formula & symmetry & system & theory & remark & result \\
\hline
MnCuV2O7 & C2, monoclinic & - & HSE06 & - & net spin moment 0.36 Bohr magnetons per atom \\
Cd2Zr2P3Cl3 & C2/m, monoclinic & uniaxial [001] strain of +2% & PBE+D3(BJ) & - & cell parameter a 17.59 Å; unit-cell parameter b 3.730 Å; lattice parameter c 6.898 Å; volumetric mass density 4.474 g cm⁻³; average nearest-neighbor distance ⟨d_NN⟩ 2.582 Å; minimum distance from P to its nearest neighbors 2.487 Å \\
Mg2Zn3S4Se & R3m, rhombohedral & - & PBEsol & - & ΔH_f -1.02 eV per atom \\
CdSnO3 & C2/m, monoclinic & uniaxial [010] strain of +1.2% & TPSS & doubtful & hole effective mass (harmonic mean over directions) 2.706 m₀ \\
Na2Te & Fm-3m, cubic & uniaxial [111] strain of +1.6% & PBE+D3(BJ) & - & calculated band-gap energy 2.11 eV \\
CaCr3Co4O12 & Im-3 & - & PBE+U & - & net spin moment 0.80 Bohr magnetons per atom \\
GeZnO2 & P4/nmm, tetragonal & - & rev-vdW-DF2 & - & ΔH_f -1.17 eV per atom \\
SiGe5N8 & Pm & +1.5% uniaxial strain along [001] & PBEsol & - & lowest Γ-point phonon frequency excluding acoustic modes (imaginary reported as negative) 110.3 1/cm \\